compound, case, method, remark, result
two-atom system of uncharged P and K in free space, "zero of energy at infinitely separated atoms, lowest electronic state obtained", scalar-relativistic MP2, "not checked against measurements; less sure, as one determinant describes the pair poorly", interatomic potential at 0.15 Å 10124.4 eV; interatomic potential at 0.2 Å 5812.5 eV
adlayer of tmm on Ru/Si-terminated CsCl-type RuSi(110), "0.97 nm² cell, tmm: trimethylenemethane", rev-vdW-DF2, -, work function at a coverage of 1.0 per nm² 4.53 eV; average Bader charge per adsorbate at a coverage of 1.0 nm⁻² -0.76 e; work function at a coverage of 2.1 per nm² 4.26 eV; average Bader charge per adsorbate at a coverage of 2.1 nm⁻² -0.77 e; work function at a coverage of 3.1 per nm² 3.96 eV; average Bader charge per adsorbate at a coverage of 3.1 nm⁻² -0.79 e